First-principles data

Zn3S2Se (P3m1), +1.5% biaxial strain in the (0001) plane by PBE0@PBE → calculated Eg (direct) 3.389 eV